tetragonal Cu2ZnI4 [I-42m] was studied in PET-MAD-S 1.6 (machine-learned potential), where its lowest zone-centre optic mode frequency (negative when imaginary) equals 52.72 cm⁻¹. SnSe [Fmm2] (at 2 GPa) was studied in rVV10, where its lowest zone-centre optic mode frequency (negative when imaginary) equals 35.95 cm⁻¹.